Calculated properties

Co5RuY4 in C2
functional: r2SCAN
magnetic moment per atom: 0.00 μB per atom